## CuAl₂ (I4/mcm, #140), unsupported 0.75-nm-thick nanosheet with (101) faces, made, 12 atomic planes, both sides ending in Al 0.34 Å above the adjacent Cu plane as cut, ordered Cl overlayer adsorbed on the upper side at 4.3 atoms nm⁻², current in the [11̄1̄] direction at 300 K
RPBE on rescaled r2SCAN geometries results
remark: not checked against measurements
ballistic conductance per width: 5.44 G₀/nm
ballistic conductance per cross-sectional area: 0.552 ×10¹⁵ S/m²
ratio to the bulk's ballistic conductance per area: 0.568
ratio to the bulk's conductivity (at the same constant relaxation time): 0.296
ratio to the clean film's ballistic conductance (along the same crystal direction): 0.867

## amorphous Ga-Zn mixed oxide with a molar Ga-to-Zn ratio of 5:1, Ga atom (bonded to 5 O; 3.85 Å from the defect) at an O vacancy (charge 0; the missing O was bonded to 3 Ga; nearest metals Ga at 1.5 Å, Ga at 1.7 Å, Ga at 2.9 Å, Ga at 3.0 Å and Zn at 3.5 Å)
LAK on r2SCAN geometries results
remark: such values missed their lab check; a learned potential made the glass
quadrupole coupling C_Q of ⁷¹Ga: 13.0 MHz

## polar orthorhombic (Pca21) HfO2 with Ca on 3.12% of the cation sites and Nb on 6.25% of the cation sites, stress-free, one quasi-random Hf29Nb2CaO64 cell, uniform polarization reversal with the polar and spacer layers swapping roles
LDA results
remark: the same calculation in r2SCAN+rVV10 missed its lab check; another path to the same state is lower; real films switch at far lower fields
intrinsic coercive field from the path's steepest slope (forward): 18.9 MV/cm
intrinsic coercive field from the path's steepest slope (backward): 18.6 MV/cm

## Ta-doped β-Ga₂O₃ (C2/m, 8.33% of Ga sites substituted, 3.2×10²¹ cm⁻³), periodic neutral impurity centers of C_1h symmetry, 6 O in the first coordination shell, pristine r2SCAN lattice vectors, non-SOC calculation
r²SCAN results
remark: not checked against measurements; dopant states pin the Fermi level, so the carrier count is an estimate
mean energy of the lowest majority-spin Ta d level in the conduction band (above the valence band edge): 3.71 eV
bottom of the lowest majority-spin Ta d level in the conduction band (above the valence band edge): 3.32 eV
top of the lowest majority-spin Ta d level in the conduction band (above the valence band edge): 3.86 eV
filling of the lowest majority-spin Ta d level in the conduction band: 100 %
share on Ta of the lowest majority-spin Ta d level in the conduction band: 75 %

## ordered Mg₀.₂₅Zn₀.₇₅Se (P4̄3m, #215), substitutional C impurity at the Zn site (CZn), atomically ordered alloy
r²SCAN results
distance from the C atom to its nearest neighbour, Se (charge +1): 1.98 Å
displacement of the C atom from the lattice site (charge +1): 0.44 Å
distance from the C atom to its nearest neighbour, Se (charge -1): 1.97 Å
displacement of the C atom from the lattice site (charge -1): 1.58 Å
distance from the C atom to its nearest neighbour, Se (charge -2): 1.83 Å
displacement of the C atom from the lattice site (charge -2): 2.16 Å

## Ni(CH2CHCH2)Cp adsorbed on Ni-terminated δ-Ni2Si(100) (axes b < a < c) precovered with 13.4 Si per nm², cell cross-section 1.05 nm^2
rev-vdW-DF2 results
remark: this method missed its lab check on clean surfaces; it binds differently on the clean surface
change in adsorption energy from the clean surface (positive if weaker): 0.99 eV

## monoclinic HfO₂, substitutional F impurity at the O site paired with a substitutional Lu impurity at the Hf site (FO–LuHf), charge +1, spin 1/2, on the O site with 3 Hf at a mean 2.08 Å, about C1 symmetry, nucleus: Hf with 7 O at 2.04 to 2.24 Å, 2.15 Å from the atom with the most spin
DD-PBE0 on HSE06 geometries results
net spin on the atom (in its Voronoi cell): -0.012 electrons

## amorphous In-Zn mixed oxide with a molar In-to-Zn ratio of 1:3, In atom (neighbours O at 2.05, 2.17, 2.19, 2.27 and 2.29 Å; nearest metal Zn at 2.96 Å; 3.04 Å from the defect) at interstitial H (charge +1; as a hydroxyl; nearest metals Zn at 2.3 Å, Zn at 2.5 Å, In at 2.8 Å, In at 2.8 Å and In at 3.0 Å)
LAK ΔSCF on r2SCAN geometries results
remark: not checked against measurements; a learned potential made the glass; includes a lasting rearrangement of the glass; without the cell's charged background, about 0.2 eV higher per unit of positive charge
core-level In 3d binding-energy shift (relative to its element's mean in the defect-free film): 0.32 eV

## gaseous Mo(NMe2)2, name: bis(dimethylamido)molybdenum
G0W0@ωB97X-D3(BJ)//ωB97X-D3(BJ) results
remark: not checked against measurements
binding energy of occupied level 13 (counted from the highest, with levels of like energy grouped): 12.9 eV
binding energy of occupied level 14 (counted from the highest, with levels of like energy grouped): 13.6 eV
binding energy of occupied level 15 (counted from the highest, with levels of like energy grouped): 14.9 eV
binding energy of occupied level 16 (counted from the highest, with levels of like energy grouped): 15.2 eV
binding energy of occupied level 17 (counted from the highest, with levels of like energy grouped): 15.5 eV
binding energy of occupied level 18 (counted from the highest, with levels of like energy grouped): 15.7 eV

## bare (111)-oriented bixbyite In₂O₃ surface, etch step *InF + HF(g) → *InF-F + H (on 1 O) (HF splitting its H-F bond; once the site has reacted with 1 HF), supercell cross-section 1.78 nm²
r2SCAN+rVV10 results
remark: charges from the smooth valence density
total Bader charge of the atoms that came from the gas (with the products adsorbed): -0.06 e

## hydroxylated α-Al₂O₃(0001) surface with 15.3 bridging OH groups per nm², O atom (in a molecule with no bond to the surface; bonded to C; accepting 2 H bonds from O) of intact adsorbed tBuCOOH, coverage = 0.73/nm2
r2SCAN on r2SCAN+rVV10 geometries results
Bader charge of O (ground state): -1.24 e
Bader charge of O (with the core hole, counting its charge): -0.70 e
adsorbate's gain of Bader electrons with the core hole (which overstates the charge transfer): 0.09

## added W atom in a-Al₃O₃N, charge state q = +4, lowest-energy site per supercell, averaged over supercells
r²SCAN results
remark: a learned potential made the glass
Bader charge of W: 2.13 e
net spin moment: 1 μB